LDA predicts that BaMgO₂ (space group P4/mmm) has an elastic constant C44 of 51.45 GPa, a Poisson's ratio (Hill average) of 0.282, a longitudinal speed of sound in a polycrystal of 5.812 km/s, a transverse speed of sound in a polycrystal of 3.201 km/s and an elastic Debye temperature of 422.0 K.